Calculated properties

compound, symmetry, functional, result, measured
tetragonal silver beryllium aluminum telluride AgBe2AlTe4, I-4, DFT-HSE06, computed lowest direct bandgap 2.36 eV, -
orthorhombic CdAlSbTe, Pmn2_1, DFT-HSE06, computed lowest direct bandgap 1.84 eV; computed Eg (with SOC) 1.61 eV, -
triclinic CaGe2O5, -, DFT-HSE06, computed lowest direct bandgap 4.64 eV; computed Eg (with SOC) 4.61 eV; density 4.82 g/cm3; decomposition energy (negative if stable) 3 meV/atom, CaGe2O5 (phase not stated): density = 4.86 g/cm³
orthorhombic perovskite calcium zirconate, -, r2SCANh, computed lowest direct bandgap 5.47 eV; density 4.64 g/cm3, "density = 4.621 g/cm³ (perovskite type, X-ray cell volume)"
rhombohedral indium tin selenide In4SnSe8, R3m, DFT-HSE06, computed lowest direct bandgap 0.58 eV, -
orthorhombic BaSbO2Cl, Cmcm, r2SCAN+rVV10, computed lowest direct bandgap 3.34 eV, -
trigonal cadmium hafnium chloride CdHfCl6, P-31c, DFT-HSE06, computed lowest direct bandgap 5.07 eV, -
rhombohedral bismuth ferrite, -, DFT-HSE06, computed lowest direct bandgap 3.48 eV, -
Ag2TeBr6, R-3, DFT-HSE06, computed lowest direct bandgap 2.93 eV; computed Eg (with SOC) 2.52 eV, -
orthorhombic sodium silver antimonide Na2AgSb, Cmcm, DFT-HSE06, computed lowest direct bandgap 1.16 eV; computed Eg (with SOC) 1.02 eV, -
Ca5MnO6, C2/m, DFT-HSE06, computed lowest direct bandgap 4.43 eV; density 3.66 g/cm3; decomposition energy (negative if stable) 23 meV/atom, -
Cu2Ga2Te3Se, C2, DFT-HSE06, computed lowest direct bandgap 1.27 eV; computed Eg (with SOC) 1.08 eV, -